crystal; case; functional; remark; shortest Co–Ir interatomic distance involving the solute [angstrom]; shortest Co–N interatomic distance involving the solute [angstrom]; shortest Co–Si interatomic distance involving the solute [angstrom]; Bader charge of the Co solute [e]; Hirshfeld-projected local moment on the Co impurity atom [Bohr magnetons]; Co solute Voronoi volume [Å3]
Co at the Ir(111)/β-Si3N4(0001) coincidence interface; most stable site, solute coverage 1 atom per 1.60 nm², 25:3 coincidence cell, 30° rotation, Si3N4 strained 3.2% and 3.2%; r2SCAN; an idealized interface, with no sites tried inside the Si3N4; 2.54; 3.16; 3.51; 0.61; 2.06; 15.9